[r2SCAN+rVV10] PbO on ZrSe3: binding energy E_b = 12.9 meV/Å^2, interlayer distance = 3.66 Å, potential step due to the interface dipole = -0.237 eV
[r2SCAN+rVV10] CuAu(101) on top of LaScO3(100) (orthorhombic perovskite structure): interfacial distance = 2.05 Å
[r2SCAN+rVV10] Xe(111) grown on HfO2(010) (Pbca): ideal work of separation (W_sep) = 0.244 J/m2, smallest cross-interface atomic separation = 3.36 Å, interface dipole potential step ΔV = -0.593 eV
[r2SCAN+rVV10] Pm-3m AuZn(111) on Fm-3m Au(111): ideal work of separation (W_sep) = 2.16 J/m2, smallest cross-interface atomic separation = 2.46 Å, contact potential difference = -0.654 eV
[r2SCAN+rVV10] R-3m Ba3As2O8(01-12) on F-43m ZnSe(110): ideal work of separation (W_sep) = 0.838 J/m2, smallest cross-interface atomic separation = 2.03 Å, interface dipole potential step ΔV = -2.13 eV
[r2SCAN+rVV10] HfGeO4(001) grown on K2PdCl4(001): ideal work of separation (W_sep) = 0.217 J/m2, smallest cross-interface atomic separation = 2.78 Å, interface dipole potential step ΔV = 0.477 eV
[r2SCAN+rVV10] MoSTe/GeBi2Te4 heterobilayer (remark: unreliable, as it has next to no gap): binding energy E_b = 16.1 meV/Å^2, interlayer distance = 3.79 Å, potential step due to the interface dipole = -0.0977 eV
[r2SCAN+rVV10] TaC(100) grown on K2O(111) (remark: this method failed a lab check: work of separation): ideal work of separation (W_sep) = 0.405 J/m2
[r2SCAN+rVV10 with HSE06 band edges] Pt(100) on top of Ca2ZnN2(001) (remark: this method failed a lab check: a barrier's change between two metals on one substrate): Schottky barrier to the conduction band = 0.930 eV, Schottky barrier to the valence band = 0.669 eV
[r2SCAN+rVV10 with HSE06 band edges] Tl(0001) on top of Na2O(111) (antifluorite structure): Schottky barrier to the conduction band = 1.61 eV
[r2SCAN+rVV10] P-3m1 CaMg2Sb2(10-11) on P42/mnm TiO2(100): ideal work of separation (W_sep) = 0.828 J/m2, smallest cross-interface atomic separation = 1.99 Å, interface dipole potential step ΔV = -1.34 eV
[r2SCAN+rVV10 with HSE06 band edges] I4/mmm TiGa3(001) on Fm-3m K2S(111) (remark: this method failed a lab check: a barrier's change between two metals on one substrate): Schottky barrier to the conduction band = 1.46 eV, Schottky barrier to the valence band = 1.90 eV
[r2SCAN+rVV10 with HSE06 band edges] cubic CdS(111)A/Ag2BaSnSe4(010): valence band discontinuity ΔE_v (positive if higher in CdS) = -1.95 eV, conduction band discontinuity ΔE_c (positive if higher in CdS) = -0.713 eV
[r2SCAN+rVV10 with HSE06 band edges] Fm-3m TiN(100) on R-3m RbLaS2(10-14) (remark: this method failed a lab check: a barrier's change between two metals on one substrate): Schottky barrier to the conduction band = 0.659 eV, Schottky barrier to the valence band = 2.77 eV
[r2SCAN+rVV10] cubic GaN(110) grown on Ag2MoO4(110): ideal work of separation (W_sep) = 1.44 J/m2, smallest cross-interface atomic separation = 1.88 Å, interface dipole potential step ΔV = -0.434 eV
[DFT (r2SCAN)] TiW7 in P4/mmm, (112) surface: electron work function = 4.81 eV